{"compound": "Co2SiGe", "space_group": "P2_1", "method": "DFT (PBE)", "calculated band gap Eg [eV]": 0.00}
{"compound": "rock-salt ZnO", "space_group": "Fm-3m", "method": "HSE06@PBE", "calculated band gap Eg [eV]": 2.42, "observed": "ZnO (phase not stated): band gap = 3.2 eV (near room temperature)"}
{"compound": "Bi3SbS3Te3", "space_group": "Cm", "method": "PBE+D3(BJ)", "calculated band gap Eg [eV]": 0.57}
{"compound": "La2Zr2O7", "space_group": "Fd-3m", "method": "PBE0", "calculated band gap Eg [eV]": 6.29}